Q: What does rev-vdW-DF2 give for $\mathrm{Cr_{W}}$ in trigonal ordered Mo$_{0.5}$W$_{0.5}$Se$_2$ (No. 164) (16.7% Cr doping) (remark: doubtful)?
A: The lattice constant a is 3.297 Å, the lattice constant c is 26.06 Å, the mean distance from the doped site to its 6 nearest neighbours is 2.463 Å and the change in volume per atom is -0.661 %.

Q: What does DFT-LDA give for brookite titanium dioxide (No. 61)?
A: The calculated band gap is 2.22 eV.
In experiments on TiO2 (Pbca), the band gap is 3.2 eV (brookite, approximate).

Task: estimate the SevenNet-l3i5 (machine-learned potential) result for tetragonal SrCaW$_2$O$_8$ (strontium calcium tungsten oxide) (No. 82).
Answer: bulk modulus 65 GPa

Task: estimate the DFT-LDA result for the (010) surface of Li3Zn2SbO6 (C2/m) (13.4 Å film).
Answer: electron affinity 3.40 eV

Q: What does r²SCAN give for antifluorite magnesium stannide(111) surface (film thickness 3.9 Å)?
A: The ionization potential is 3.79 eV.

Task: estimate the rev-vdW-DF2 result for Ga substituting for Mn in Ba2Mn2Bi2O (P63/mmc) (25% Ga) (remark: not the ground state).
Answer: density of states within about 0.4 eV of the Fermi level 0.443 states/eV per atom, spin polarisation near the Fermi level -33.48 %, net spin moment of the cell 14.32 μB and largest spin moment on one atom 4.039 μB

Task: estimate the r²SCAN result for $\mathrm{Va_{O}}^{0}$ (4-fold site) in tetragonal Sr$_2$ZrRuO$_6$ (strontium zirconium ruthenium oxide) (No. 87) (simulation box of 30 atoms).
Answer: density of states within about 0.4 eV of the Fermi level 0.230 states/eV per atom, spin polarisation near the Fermi level -98.68 %, net spin moment of the cell 6 μB and largest spin moment on one atom 1.320 μB

Task: estimate the MACE-MPA-0 (machine-learned potential) result for tetragonal Ca$_2$TiSnO$_6$ (calcium titanium tin oxide) (No. 123).
Answer: elastic constant C44 82.16 GPa, highest zone-centre vibration of the computed cell 807.1 cm⁻¹, Poisson's ratio (Hill average) 0.269, longitudinal speed of sound in a polycrystal 8.034 km/s, transverse speed of sound in a polycrystal 4.514 km/s and elastic Debye temperature 642.9 K

Q: What does GGA-PBEsol give for the (100) surface of Ti4CN (I-4m2) (4.2 Å film)?
A: The density of states within about 0.2 eV of the Fermi level is 0.802 states/eV per atom.

Task: estimate the PBE+D3(BJ) result for $\mathrm{In_{Hf}}$ in trigonal hafnium ditelluride (No. 164) (site fraction 1/9).
Answer: substitution energy 2.59 eV

Q: What does GFN1-xTB (tight binding) give for monoclinic HfZrMo$_2$S$_8$ (hafnium zirconium molybdenum sulfide) (No. 6) (remark: doubtful: it relaxed to a cell whose proportions differ from the given one's by over 8%)?
A: The bulk modulus is 51 GPa.

Task: estimate the optB88-vdW result for O3-NaRuO$_2$.
Answer: largest spin moment on one atom 0.858 μB

Q: What does SCAN give for Ti2WMoSe4Te3S (Pm)?
A: The density of states within about 0.4 eV of the Fermi level is 0.504 states/eV per atom.

Task: estimate the r²SCAN result for γ-copper(I) chloride(110) surface (film thickness 5.6 Å).
Answer: calculated smallest direct gap 1.990 eV
Measurements on bulk CuCl (F-43m) find a band gap of 3.4 eV (0 K).

Q: What does GGA-PBEsol give for $\mathrm{Ti_{Zr}}^{0}$ in orthorhombic ordered Zr$_{0.5}$Ti$_{0.5}$O$_2$ (No. 30) (24-atom supercell, referenced to the pure elements)?
A: The defect formation energy is 1.27 eV.

Q: What does DFT-LDA give for trigonal B$_3$PAsSb(11$\bar{2}$0) surface (No. 156) (film thickness 6.8 Å)?
A: The ionization potential is 5.30 eV.

Task: estimate the GGA-PBE result for the (100) surface of HfTi2 (C2/m) (21.2 Å film).
Answer: density of states within about 0.2 eV of the Fermi level 1.241 states/eV per atom

Task: estimate the r²SCAN result for the (0001) surface plane of trigonal MoAlSi (molybdenum aluminum silicide) (No. 153) (film thickness 4.4 Å) (remark: doubtful).
Answer: density of states within about 0.2 eV of the Fermi level 0.282 states/eV per atom

Q: What does DFT-LDA give for BiTeI (P63mc)?
A: The calculated smallest direct gap is 1.187 eV.
Measurements on BiTeI (P-3m1) find a band gap of 0.38 eV.

Task: estimate the r²SCAN result for Sn2Si3C4Ge (Cm).
Answer: lattice constant a 5.926 Å, lattice constant b 3.426 Å and lattice constant c 14.43 Å

Task: estimate the GGA-PBEsol result for P substituting for O (site 1 of 4) in GeSiO4 (P21) (1 in 16).
Answer: substitution energy 5.25 eV

Task: estimate the GGA-PBE result for the (11$\bar{2}$0) surface plane of hexagonal HfMoN$_2$ (hafnium molybdenum nitride) (No. 187) (film thickness 7.3 Å).
Answer: density of states within about 0.2 eV of the Fermi level 0.435 states/eV per atom

Task: estimate the RPBE result for the (001) surface plane of orthorhombic HfTi$_2$N$_3$ (hafnium titanium nitride) (No. 71) (film thickness 4.6 Å) (remark: doubtful: it includes the strain energy of another functional's geometry).
Answer: surface energy 2.65 J/m²

Q: What does HSE03 give for trigonal ordered Sn$_{0.25}$Si$_{0.75}$(11$\bar{2}$0) surface (No. 156) (H-passivated thin film, t = 8.1 Å)?
A: The calculated band gap is 1.99 eV.

Task: estimate the r²SCAN result for orthorhombic calcium iodide(001) surface (No. 58) (film thickness 9.1 Å).
Answer: calculated band gap 4.37 eV
In the lab, bulk CaI2 (P-3m1) shows a band gap of 6.0 eV.

Task: estimate the MS2 result for monoclinic BaMoAs$_2$O$_8$ (No. 12) (remark: doubtful: it includes the strain energy of another functional's geometry).
Answer: energy of formation -1.88 eV per atom

Q: What does HSE give for $\mathrm{Bi_{Fe}}$ in a sheet of iron(II) sulfide (25% Bi doping) (remark: doubtful)?
A: The net spin moment of the cell is 3 μB and the largest spin moment on one atom is 3.319 μB.

Task: estimate the GGA-PBEsol result for Si6GeC3Sn2 (P1).
Answer: volume 17.3 Å³ per atom

Q: What does PBE+U give for orthorhombic MgTaVO$_6$ (magnesium tantalum vanadium oxide) (No. 38)?
A: The calculated band gap is 2.28 eV.

Q: What does GGA-PBEsol give for $\mathrm{Bi_{Ge}}$ in natisite-type Li$_2$TiGeO$_5$ (site fraction 1/4)?
A: The net spin moment of the cell is 1 μB and the largest spin moment on one atom is 0.159 μB.

Task: estimate the HSE06@PBE result for the (010) surface plane of monoclinic BaSnO$_2$ (barium tin oxide) (No. 14) (film thickness 16.4 Å).
Answer: calculated band gap 2.56 eV

Task: estimate the r²SCAN result for the (10$\bar{1}$0) surface plane of hexagonal NaBaP (sodium barium phosphide) (No. 189) (film thickness 13.6 Å).
Answer: electron affinity 1.50 eV